Simulation summary

bare TiN(100) facet, reaction SiCl4 → SiCl3* + Cl* (dissociative adsorption), surface supercell of 1.16 nm²
functional: r²SCAN+rVV10
Bader charge on the reacting Ti atom in the transition state: 1.89 e
Bader charge on the reacting N atom in the transition state: -2.03 e
Bader charge on the reacting Si atom in the transition state: 1.52 e
Bader charge on the reacting Cl atom in the transition state: -0.69 e

hydroxylated anatase TiO2(001), with 4.7 terminal OH per nm², reaction OH* + AcOH → OAc* + H2O (surface group's replacement), 1.28 nm² cell
functional: r²SCAN+rVV10
remark: the saddle covers only a later part of the step
Bader charge on the reacting Ti atom in the transition state: 2.30 e
Bader charge on the reacting H atom in the transition state: 0.65 e

pristine tetragonal SrTiO3(001) with TiO2 termination, etch step ClF3(g) → Cl (on 2 O) + 3 F (each on 1 Ti) (ClF3 breaking its Cl-F bond), cell area 1.21 nm²
functional: r²SCAN+rVV10
Bader charge on the reacting Ti atom in the transition state: 2.34 e
Bader charge on the reacting O atom in the transition state: -0.97 e
Bader charge on the reacting Cl atom in the transition state: 1.10 e
Bader charge on the reacting F atom in the transition state: -0.65 e